compound, space group, system, method, remark, change of the net moment by a vacancy [μB]
monoclinic HgCd2Te3, Cc, neutral missing Te atom, r²SCAN+rVV10, -, 0.00
monoclinic Ni2Pd3, C2/c, neutral missing Ni atom, r²SCAN, -, -0.68
cubic KWO3, Pn-3, neutral missing O atom, r²SCAN, -, 0.00
rhombohedral KYNb6Cl18, R3, neutral missing Nb atom, r²SCAN+rVV10, -, 1
orthorhombic Ra3GaN3, Pnma, neutral missing N atom, r²SCAN, unsure, 0.00
tetragonal Fe5Pt4, I4/mmm, neutral missing Fe atom, r²SCAN, -, -2.46
rhombohedral La7Cu6RhO21, R-3, neutral missing Cu atom, r²SCAN, -, 1
hexagonal Be3Ta2N4, P6_3/mmc, neutral missing N atom, r²SCAN, -, 1
orthorhombic Gd2HfO5, Cmcm, neutral missing Hf atom, r²SCAN, -, 2
trigonal LiFeIr3Al, P3m1, neutral missing Li atom, r²SCAN, -, 0.26
monoclinic La2RuVO6, P2_1/c, neutral missing O atom, r²SCAN, -, 0.00
tetragonal NaSr4GeSe4, P-4, neutral missing Se atom, r²SCAN, -, 0.00
NbS3-I, -, neutral missing Nb atom, r²SCAN+rVV10, -, 1
monoclinic BiGeTe3, C2/m, neutral missing Ge atom, r²SCAN+rVV10, -, 0.00
Ca8MgCd3As4Te6, P-3m1, neutral Te vacancy, r²SCAN+rVV10, -, 0.00
W2ReC3, P-62m, neutral C vacancy, r²SCAN, -, 0.00
rhombohedral KYTe2, R-3m, neutral missing Te atom, r²SCAN+rVV10, -, 0.00
tetragonal Zr3Au4Sn4, I-42m, neutral missing Sn atom, r²SCAN, -, 0.00
BaYCuTe3, Cmcm, neutral Te vacancy, r²SCAN, -, 0.00
monoclinic Cd2AlTaO6, P2_1/c, neutral missing O atom, r²SCAN, -, 0.00
Mn4ScN5, Immm, neutral N vacancy, r²SCAN, -, 0.17
trigonal Sc2ZrN2, P-3m1, neutral missing N atom, r²SCAN+rVV10, -, 0.84
rhombohedral GdNi3, R-3m, neutral missing Ni atom, r²SCAN, -, 1
tetragonal Sc4Ag3Ga, P4/mmm, neutral missing Ga atom, r²SCAN, -, 0.00